At the RPA@r2SCAN level, RuRh2Al3 (space group P-3m1) shows an energy of formation of -1.0 eV per atom.